Simulation summary

compound	symmetry	case	lab value	functional	theoretical Eg [eV]
Ge2SiN4	P2_1/m	(010) facet, 4.5 Å thick film	-	GGA-PBEsol	0.53
Pb2OFCl	Cmme	(110) facet, 8.0 Å thick film	-	HSE	3.54
CaSrSbI	P4/mmm	(110) facet, 6.6 Å thick film	-	r2SCAN+D3(BJ)	1.22
HfO2	P42/nmc	(100) surface, 5.4 Å film	bulk HfO2 (monoclinic, P21/c): band gap 6.0 eV (approximate)	HSE06@PBE	4.29
sphalerite-type CdTe	-	-	band gap 1.5 eV (bulk)	B3LYP	1.71
wurtzite AgBr	P6_3mc	(11-20) facet, 17.4 Å thick film	bulk AgBr (rock-salt, Fm-3m): band gap 2.7 eV	DFT-LDA	1.17
SeS2	C2	-	-	r2SCAN+D3(BJ)	1.62
MgGeO3	-	slab model of the (100) surface, roughly 11 angstroms thick, using the ordered phase's crystallographic axes	-	GGA-PBEsol	2.02